Simulation summary

At the PBE0-D3(BJ)//ωB97X-D3(BJ) level, the gas-phase dissociative ionization e⁻ + TiCp2 → TiCp⁺ + Cp + 2 e⁻ (remark: not checked against measurements) shows a thermochemical threshold energy at 0 K of 10.23 eV.
At the r2SCAN-D4//ωB97X-D3(BJ) level, the gas-phase dissociative electron attachment e⁻ + RhCp(C2Me2)(CO) → RhCp(C2Me2)⁻ + CO (C2Me2: 2-butyne) (remark: not checked against measurements) shows a thermochemical threshold energy at 0 K of 0.90 eV.
At the ωB97M-V//ωB97X-D3(BJ) level, the gas-phase dissociative ionization e⁻ + Zr(CH2tBu)Cl3 → ZrCl3 + CH2tBu⁺ (rearranged) + 2 e⁻ (remark: not checked against measurements) shows a thermochemical threshold energy at 0 K of 9.27 eV.
At the B2GP-PLYP-D3(BJ)//ωB97X-D3(BJ) level, the gas-phase ion-pair formation e⁻ + HfCp2(OH) → HfCp2⁺ + OH⁻ + e⁻ (remark: not checked against measurements) shows a thermochemical threshold energy at 0 K of 9.11 eV.